Computed values

Formula	Symmetry	Theory	ρλ along the worst axis [×10⁻¹⁶ Ω m²]
Ti6Pt5Zn	C2/m, No. 12	r2SCAN	20.1